[TM] K₃Na₃Pt₃SbTe₅ (space group Cm), intermediate pair configuration: net magnetic moment of the simulation cell (spin only) = 2 Bohr magnetons, highest spin moment of any atom = 0.211 Bohr magnetons
[GGA-PBEsol] CoK₃N₆O₁₂ (space group Fm3̄), neutral potassium vacancy (site 2 of 2), calculated in a cell of 44 atoms: net magnetic moment of the simulation cell (spin only) = 1 Bohr magnetons, highest spin moment of any atom = 0.031 Bohr magnetons
[HLE16] α-lithium oxide, germanium incorporated on the oxygen sublattice, sublattice concentration 1/16: net magnetic moment of the simulation cell (spin only) = 2 Bohr magnetons, highest spin moment of any atom = 0.787 Bohr magnetons
[N12] MgSb2F8, neutral Sb vacancy in a sheet, 33-atom cell: net magnetic moment of the simulation cell (spin only) = 1 Bohr magnetons, highest spin moment of any atom = 0.419 Bohr magnetons
[GGA-PBEsol] zinc-blende HgSe (space group F-43m), Fe substituting for Hg, 1 in 27 (remark: doubtful: the moment doesn't fit the electron count, so bands are partly filled on this k-mesh): net magnetic moment of the simulation cell (spin only) = 4.25 Bohr magnetons, highest spin moment of any atom = 3.218 Bohr magnetons
[optB88-vdW] ordered Sc₀.₄Ga₀.₂Al₀.₄N (space group R3m), neutral scandium vacancy (site 2 of 2), calculated in a cell of 40 atoms (remark: doubtful): net magnetic moment of the simulation cell (spin only) = 0.966 Bohr magnetons
[r2SCAN+rVV10] rutile (titanium dioxide), lanthanum incorporated on the titanium sublattice, 25% La-doped: net magnetic moment of the simulation cell (spin only) = 1 Bohr magnetons, highest spin moment of any atom = 0.747 Bohr magnetons
[vdW-DF-cx] MoOCl₃ (molybdenum oxytrichloride) (space group C2), nitrogen incorporated on the oxygen sublattice, sublattice concentration 1/6: net magnetic moment of the simulation cell (spin only) = 5 Bohr magnetons, highest spin moment of any atom = 0.727 Bohr magnetons
[r2SCAN+rVV10] CoCs₂FS₂ (space group P3̄m1), neutral cobalt on the sulfur site, calculated in a cell of 24 atoms (remark: doubtful): net magnetic moment of the simulation cell (spin only) = 5 Bohr magnetons, highest spin moment of any atom = 1.560 Bohr magnetons
[r2SCAN+D3(BJ)] In6AlP6As (space group R3m), neutral P vacancy (site 2 of 6), 42-atom cell (remark: doubtful): net magnetic moment of the simulation cell (spin only) = 0.333 Bohr magnetons, highest spin moment of any atom = 0.035 Bohr magnetons
[MS-PBEl] MnO₆Y₂Zn (space group C2/m), neutral zinc vacancy, calculated in a cell of 40 atoms: net magnetic moment of the simulation cell (spin only) = 10 Bohr magnetons, highest spin moment of any atom = 2.620 Bohr magnetons
[r2SCAN+D3(BJ)] AlH₅K₂ (space group P4/mmm), neutral hydrogen vacancy (1-fold site), calculated in a cell of 32 atoms: net magnetic moment of the simulation cell (spin only) = 1 Bohr magnetons, highest spin moment of any atom = 0.037 Bohr magnetons
[HSE12] ordered BaSe₀.₂₅Te₀.₇₅ (space group Pmmm), neutral barium vacancy (site 1 of 3), calculated in a cell of 32 atoms (remark: doubtful): net magnetic moment of the simulation cell (spin only) = 2 Bohr magnetons
[GGA-PBEsol] Cu2ZnSiSe4 (space group I-42m), In substituting for Zn, 1 in 4 (remark: doubtful): net magnetic moment of the simulation cell (spin only) = 0.324 Bohr magnetons, highest spin moment of any atom = 0.069 Bohr magnetons
[GGA-PBEsol] BK₂LiO₃ (space group C2), zinc incorporated on the boron sublattice, sublattice concentration 1/4: net magnetic moment of the simulation cell (spin only) = 1 Bohr magnetons, highest spin moment of any atom = 0.233 Bohr magnetons
[r2SCAN+rVV10] O₄VZr (space group P2/c), neutral zirconium on the vanadium site, calculated in a cell of 24 atoms: net magnetic moment of the simulation cell (spin only) = 3 Bohr magnetons, highest spin moment of any atom = 0.832 Bohr magnetons
[r²SCAN] CsKS (space group P4/nmm), neutral potassium vacancy, calculated in a cell of 24 atoms: net magnetic moment of the simulation cell (spin only) = 1 Bohr magnetons, highest spin moment of any atom = 0.164 Bohr magnetons
[r²SCAN] BiCrF₆ (space group R3̄), neutral bismuth vacancy, calculated in a cell of 32 atoms: net magnetic moment of the simulation cell (spin only) = 8.998 Bohr magnetons, highest spin moment of any atom = 2.839 Bohr magnetons
[r2SCAN+D3(BJ)] LiAgGa2Se4 (space group I-4), neutral Se-on-Ag antisite, 32-atom cell: net magnetic moment of the simulation cell (spin only) = 1 Bohr magnetons, highest spin moment of any atom = 0.415 Bohr magnetons
[GAM] AgCaClSe (space group R3̄m), lead incorporated on the silver sublattice, sublattice concentration 1/8: net magnetic moment of the simulation cell (spin only) = 0.927 Bohr magnetons, highest spin moment of any atom = 0.086 Bohr magnetons
[GGA-PBEsol] SiO₂ (silica) (space group C2/c), bromine incorporated on the oxygen sublattice (site 1 of 3), 4.17% Br-doped: net magnetic moment of the simulation cell (spin only) = 1 Bohr magnetons, highest spin moment of any atom = 0.131 Bohr magnetons
[r²SCAN] Al₄As₃In₂Sb₃ (space group P3m1), tin incorporated on the antimony sublattice (site 3 of 3), sublattice concentration 1/12 (remark: doubtful: the moment doesn't fit the electron count, so bands are partly filled on this k-mesh): net magnetic moment of the simulation cell (spin only) = 0.556 Bohr magnetons, highest spin moment of any atom = 0.090 Bohr magnetons
[r2SCAN+rVV10] Cr₉Li₂Si₁₆ (space group C2), intermediate pair configuration: net magnetic moment of the simulation cell (spin only) = 6 Bohr magnetons, highest spin moment of any atom = 0.835 Bohr magnetons
[r²SCAN] Ca₃LiO₆Sb (space group R3̄c), germanium incorporated on the antimony sublattice, sublattice concentration 1/4: net magnetic moment of the simulation cell (spin only) = 1 Bohr magnetons, highest spin moment of any atom = 0.114 Bohr magnetons
[r2SCAN+D3(BJ)-ATM] CuF₆Rh (space group P3̄1c), neutral native copper interstitial, calculated in a cell of 48 atoms: net magnetic moment of the simulation cell (spin only) = 11 Bohr magnetons, highest spin moment of any atom = 1.013 Bohr magnetons
[MS2] F₄PbPd (space group I4/mcm), copper incorporated on the palladium sublattice, sublattice concentration 1/4: net magnetic moment of the simulation cell (spin only) = 1 Bohr magnetons, highest spin moment of any atom = 0.761 Bohr magnetons
[GGA-PBEsol] AsBiCoO₅ (space group P1̄), magnesium incorporated on the bismuth sublattice, sublattice concentration 1/4: net magnetic moment of the simulation cell (spin only) = 11 Bohr magnetons, highest spin moment of any atom = 2.564 Bohr magnetons
[mTASK] BCNa (space group P6₃/mmc), strontium incorporated on the sodium sublattice, 7.14% Sr-doped (remark: doubtful): net magnetic moment of the simulation cell (spin only) = 0.125 Bohr magnetons, highest spin moment of any atom = 0.016 Bohr magnetons
[r2SCAN+D3(BJ)] ordered Sc₀.₁₂₅Ga₀.₅Al₀.₃₇₅N (space group Cm), neutral gallium vacancy (site 4 of 4), calculated in a cell of 32 atoms: net magnetic moment of the simulation cell (spin only) = 3 Bohr magnetons, highest spin moment of any atom = 0.575 Bohr magnetons
[r²SCAN] MnO₂Rb (space group P1̄), neutral rubidium vacancy (7-fold site), calculated in a cell of 24 atoms (remark: not the ground state): net magnetic moment of the simulation cell (spin only) = 23 Bohr magnetons, highest spin moment of any atom = 3.356 Bohr magnetons
[PBEsol+SOC] I₄K₂Te (space group I4/mmm), neutral iodine vacancy, calculated in a cell of 28 atoms: net magnetic moment of the simulation cell (spin only) = 0.914 Bohr magnetons, highest spin moment of any atom = 0.284 Bohr magnetons, maximum absolute local orbital moment = 0.029 Bohr magnetons
[r²SCAN] AlNiO₄Sc (space group Imma), neutral oxygen vacancy (4-fold site), calculated in a cell of 28 atoms (remark: not the ground state): net magnetic moment of the simulation cell (spin only) = 8 Bohr magnetons, highest spin moment of any atom = 1.667 Bohr magnetons